Formula, Space group, Case, Method, Remark, Result
C₃₀H₁₈, No. 15, at 6 GPa, rVV10, -, hole effective mass (harmonic mean over directions) 1.005 m₀
ordered SnS₁.₅Se₀.₅, No. 2, -2.4% biaxial strain in the (001) plane, r2SCAN+D3(BJ), doubtful, hole effective mass (harmonic mean over directions) 0.619 m₀
AgSeO₃, No. 11, on the lattice of AgTeO3, EV93, doubtful, hole effective mass (harmonic mean over directions) 3.920 m₀
C5H5BO4, P21/c, -, vdW-DF, -, hole effective mass (harmonic mean over directions) 2.591 m₀
Mg₃Y₂LuN₃O₃, No. 12, -, AM05, doubtful, hole effective mass (harmonic mean over directions) 0.275 m₀
ordered Hg₀.₂Zn₀.₈S₀.₄Te₀.₆, No. 8, -1.5% biaxial strain in the (001) plane, DFT-PBEsol, -, hole effective mass (harmonic mean over directions) 0.154 m₀; strain energy 3.215 meV/atom; direction-averaged in-plane stress σip (positive for tension) -1.287 GPa
ordered In₀.₅Ga₁.₅Se₂Te, No. 8, -, DFT-PBEsol, -, hole effective mass (harmonic mean over directions) 0.663 m₀
Sr₂AlNbO₆, No. 225, "+3% biaxial strain in the (001) plane, other dimensions held", AM05, doubtful, hole effective mass (harmonic mean over directions) 1.203 m₀
Fr₂NiH₄, No. 139, at 1.5 GPa, DFT-PBEsol, doubtful, hole effective mass (harmonic mean over directions) 5.631 m₀
C11H17NS3, P1, -, HISS, doubtful, hole effective mass (harmonic mean over directions) 4.168 m₀
C₁₇H₂₂O₅S, No. 1, at 1.5 GPa, MGGAC, doubtful, hole effective mass (harmonic mean over directions) 5.500 m₀
Na2SrSe2, P-3m1, -1% biaxial strain in the (11-20) plane, PBEsol+D3(BJ), -, hole effective mass (harmonic mean over directions) 0.697 m₀; strain energy 1.200 meV/atom; direction-averaged in-plane stress σip (positive for tension) -0.697 GPa